tetragonal KSr2Ni2Ir4Si4As2 (I4/mmm) was studied in DFT-r2SCAN, where its shear modulus G equals 48 GPa and its Young's modulus E equals 118 GPa.
Within DFT-r2SCAN, trigonal calcium hexafluorosilicate (CaSiF6) (P-31c) is found to have a shear modulus G of 20 GPa and a Young's modulus E of 46 GPa.